Formula; System; Functional; Remark; I_IR per cell (E ⊥ surface) [km/mol]
(101) surface of α-cristobalite SiO2 with 4.9 Q³ silanols/nm²; band of the O-H stretch of OH bonded to Hf (one mode per cell) at the reacting site after the step Hf-O-H* + Zr(NMe2)4 → Hf-O-Zr(NMe2)3* + HNMe2 (earlier: HfCl4 binds at O-H and loses Cl as HCl, then H2O replaces the grafted group's Cl with OH, releasing HCl (three times)), supercell cross-section 1.6 nm²; r2SCAN+rVV10; "not checked against measurements; the product may have lower forms"; 13